Simulation summary

PET-MAD gives the (110) surface of Sc2HfTiIr4 (space group Immm) an adsorption energy of intact CO from a machine-learned potential, with geometries optimized by the same potential of -1.82 eV.